Computed values

| compound | symmetry | case | theory | result |
|---|---|---|---|---|
| C2 Nb1 Ta3 | P2/m, No. 10 | B on the C site (B_{C}) (site 2 of 4), 6.25% B | r²SCAN | a 5.407 angstrom; unit-cell parameter b 3.121 angstrom; unit cell dimension c 9.923 angstrom; doped-site bond distance d_avg, averaged over the 6 nearest neighbours 2.221 angstrom; relative change in volume per atom 0.364 % |
| Mg1 O4 Zn3 | P3m1, No. 156 | La on the Mg site (La_{Mg}), 1 in 4 | LDA | ΔE_sub 0.4 eV |